Calculated properties

Boltzmann equation in r2SCAN run on Na2ZnGeO4 [Pc, #7] finished: share of the lattice thermal conductivity that is tunnelling between modes at 300 K by the Boltzmann equation in r2SCAN = 5.52 %, ratio of the best direction's lattice thermal conductivity to the worst's at 300 K by the Boltzmann equation in r2SCAN = 1.51, lattice thermal conductivity in its worst direction at 300 K by the Boltzmann equation in r2SCAN = 5.07 W/(m K), mean width of the phonons, as a share of their frequency, at 300 K by the Boltzmann equation in r2SCAN = 2.23 %, mean lattice thermal conductivity in r2SCAN at 300 K = 6.48 W/(m K)
Boltzmann equation in r2SCAN+rVV10 run on Mg3ZnS4 [P-43m, #215] finished: share of the lattice thermal conductivity that is tunnelling between modes at 300 K by the Boltzmann equation in r2SCAN = 1.43 %, ratio of the best direction's lattice thermal conductivity to the worst's at 300 K by the Boltzmann equation in r2SCAN = 1.00, lattice thermal conductivity in its worst direction at 300 K by the Boltzmann equation in r2SCAN = 17.44 W/(m K), mean width of the phonons, as a share of their frequency, at 300 K by the Boltzmann equation in r2SCAN = 0.81 %, mean lattice thermal conductivity at 300 K by the Boltzmann equation in r2SCAN = 17.44 W/(m K)
Boltzmann equation in r2SCAN run on Cu2CdGeSeS3 [Cm, #8] finished: share of the lattice thermal conductivity that is tunnelling between modes at 300 K by the Boltzmann equation in r2SCAN = 2.58 %, ratio of the best direction's lattice thermal conductivity to the worst's at 300 K by the Boltzmann equation in r2SCAN = 1.43, lattice thermal conductivity in its worst direction at 300 K by the Boltzmann equation in r2SCAN = 3.31 W/(m K), mean width of the phonons, as a share of their frequency, in r2SCAN at 300 K = 2.9 %, mean lattice thermal conductivity in r2SCAN at 300 K = 4.16 W/(m K)
Boltzmann equation in r2SCAN run on 1:2 ordered perovskite Ba3MgNb2O9 finished: share of the lattice thermal conductivity that is tunnelling between modes at 300 K by the Boltzmann equation in r2SCAN = 10.41 %, ratio of the best direction's lattice thermal conductivity to the worst's at 300 K by the Boltzmann equation in r2SCAN = 1.09, lattice thermal conductivity in its worst direction at 300 K by the Boltzmann equation in r2SCAN = 4.84 W/(m K), mean width of the phonons, as a share of their frequency, in r2SCAN at 300 K = 2.1 %, mean lattice thermal conductivity at 300 K by the Boltzmann equation in r2SCAN = 5.13 W/(m K)
Boltzmann equation in r2SCAN run on HfSi2O6 [C2/c] finished: share of the lattice thermal conductivity that is tunnelling between modes at 300 K by the Boltzmann equation in r2SCAN = 2.73 %, ratio of the best direction's lattice thermal conductivity to the worst's at 300 K by the Boltzmann equation in r2SCAN = 1.54, lattice thermal conductivity in r2SCAN at 300 K in the worst direction = 8.86 W/(m K), mean width of the phonons, as a share of their frequency, at 300 K by the Boltzmann equation in r2SCAN = 1.10 %, mean lattice thermal conductivity at 300 K by the Boltzmann equation in r2SCAN = 10.75 W/(m K)
Boltzmann equation in r2SCAN run on RbYTe2 [P6_3/mmc, #194] finished: share of the lattice thermal conductivity that is tunnelling between modes at 300 K by the Boltzmann equation in r2SCAN = 3.45 %, ratio of the best direction's lattice thermal conductivity to the worst's at 300 K by the Boltzmann equation in r2SCAN = 1.89, lattice thermal conductivity in its worst direction at 300 K by the Boltzmann equation in r2SCAN = 1.48 W/(m K), mean width of the phonons, as a share of their frequency, at 300 K by the Boltzmann equation in r2SCAN = 1.51 %, mean lattice thermal conductivity in r2SCAN at 300 K = 2.36 W/(m K)
Boltzmann equation in r2SCAN run on SrLu2O4 [Cmcm, #63] finished: share of the lattice thermal conductivity that is tunnelling between modes at 300 K by the Boltzmann equation in r2SCAN = 3.70 %, ratio of the best direction's lattice thermal conductivity to the worst's at 300 K by the Boltzmann equation in r2SCAN = 1.96, lattice thermal conductivity in its worst direction at 300 K by the Boltzmann equation in r2SCAN = 6.34 W/(m K), mean width of the phonons, as a share of their frequency, in r2SCAN at 300 K = 1.9 %, mean lattice thermal conductivity at 300 K by the Boltzmann equation in r2SCAN = 8.91 W/(m K)
Boltzmann equation in r2SCAN run on MgBeS2 [I-42d, #122] finished: share of the lattice thermal conductivity that is tunnelling between modes at 300 K by the Boltzmann equation in r2SCAN = 1.02 %, ratio of the best direction's lattice thermal conductivity to the worst's at 300 K by the Boltzmann equation in r2SCAN = 1.19, lattice thermal conductivity in its worst direction at 300 K by the Boltzmann equation in r2SCAN = 21.43 W/(m K), mean width of the phonons, as a share of their frequency, at 300 K by the Boltzmann equation in r2SCAN = 0.59 %, mean lattice thermal conductivity in r2SCAN at 300 K = 24.15 W/(m K)
Boltzmann equation in r2SCAN run on Ga3AlO6 [P-1, #2] finished: share of the lattice thermal conductivity that is tunnelling between modes at 300 K by the Boltzmann equation in r2SCAN = 2.79 %, ratio of the best direction's lattice thermal conductivity to the worst's at 300 K by the Boltzmann equation in r2SCAN = 1.32, lattice thermal conductivity in its worst direction at 300 K by the Boltzmann equation in r2SCAN = 13.25 W/(m K), mean width of the phonons, as a share of their frequency, in r2SCAN at 300 K = 1.1 %, mean lattice thermal conductivity at 300 K by the Boltzmann equation in r2SCAN = 15.73 W/(m K)
Boltzmann equation in r2SCAN run on CuAl2Se3I [Cm, #8] finished: share of the lattice thermal conductivity that is tunnelling between modes at 300 K by the Boltzmann equation in r2SCAN = 1.48 %, ratio of the lattice thermal conductivity in r2SCAN at 300 K in the best direction to that in the worst = 2.24, lattice thermal conductivity in r2SCAN at 300 K in the worst direction = 2.89 W/(m K), mean width of the phonons, as a share of their frequency, in r2SCAN at 300 K = 1.7 %, mean lattice thermal conductivity at 300 K by the Boltzmann equation in r2SCAN = 4.38 W/(m K)
Boltzmann equation in r2SCAN+rVV10 run on ZrSnO3 [R-3, #148] finished: share of the lattice thermal conductivity that is tunnelling between modes at 300 K by the Boltzmann equation in r2SCAN = 1.86 %, mean width of the phonons, as a share of their frequency, at 300 K by the Boltzmann equation in r2SCAN = 2.10 %, mean lattice thermal conductivity in r2SCAN with dispersion forces at 300 K = 10.8 W/(m K)
Boltzmann equation in r2SCAN+D4 run on 1T-ZrSe2 finished: share of the lattice thermal conductivity that is tunnelling between modes at 300 K by the Boltzmann equation in r2SCAN = 1.05 %, mean lattice thermal conductivity at 300 K by the Boltzmann equation in r2SCAN = 7.74 W/(m K), mean width of the phonons, as a share of their frequency, in r2SCAN with dispersion forces at 300 K = 2.0 %, lattice thermal conductivity in its worst direction at 300 K by the Boltzmann equation in r2SCAN = 1.73 W/(m K), ratio of the lattice thermal conductivity in r2SCAN with dispersion forces at 300 K in the best direction to that in the worst = 6.19
Boltzmann equation in r2SCAN run on Mg2WO5 [Cmcm, #63] finished: share of the lattice thermal conductivity that is tunnelling between modes at 300 K by the Boltzmann equation in r2SCAN = 19.35 %, ratio of the best direction's lattice thermal conductivity to the worst's at 300 K by the Boltzmann equation in r2SCAN = 2.25, lattice thermal conductivity in r2SCAN at 300 K in the worst direction = 2.31 W/(m K), mean width of the phonons, as a share of their frequency, at 300 K by the Boltzmann equation in r2SCAN = 4.49 %, mean lattice thermal conductivity at 300 K by the Boltzmann equation in r2SCAN = 3.39 W/(m K)
Boltzmann equation in r2SCAN run on AlSnO3 [P-31m, #162] finished: share of the lattice thermal conductivity that is tunnelling between modes at 300 K by the Boltzmann equation in r2SCAN = 1.45 %, ratio of the lattice thermal conductivity in r2SCAN at 300 K in the best direction to that in the worst = 1.58, lattice thermal conductivity in r2SCAN at 300 K in the worst direction = 16.01 W/(m K), mean width of the phonons, as a share of their frequency, in r2SCAN at 300 K = 1.0 %, mean lattice thermal conductivity at 300 K by the Boltzmann equation in r2SCAN = 22.20 W/(m K)
Boltzmann equation in r2SCAN run on TiGeO4 [Cmmm, #65] finished: share of the lattice thermal conductivity that is tunnelling between modes at 300 K by the Boltzmann equation in r2SCAN = 2.55 %, ratio of the best direction's lattice thermal conductivity to the worst's at 300 K by the Boltzmann equation in r2SCAN = 2.14, lattice thermal conductivity in r2SCAN at 300 K in the worst direction = 12.9 W/(m K), mean width of the phonons, as a share of their frequency, at 300 K by the Boltzmann equation in r2SCAN = 2.35 %, mean lattice thermal conductivity at 300 K by the Boltzmann equation in r2SCAN = 19.01 W/(m K)
Boltzmann equation in r2SCAN+rVV10 run on Na2CuAs [Cmcm, #63] finished: share of the lattice thermal conductivity that is tunnelling between modes at 300 K by the Boltzmann equation in r2SCAN = 6.65 %, ratio of the best direction's lattice thermal conductivity to the worst's at 300 K by the Boltzmann equation in r2SCAN = 1.54, lattice thermal conductivity in its worst direction at 300 K by the Boltzmann equation in r2SCAN = 1.98 W/(m K), mean width of the phonons, as a share of their frequency, at 300 K by the Boltzmann equation in r2SCAN = 2.45 %, mean lattice thermal conductivity at 300 K by the Boltzmann equation in r2SCAN = 2.37 W/(m K)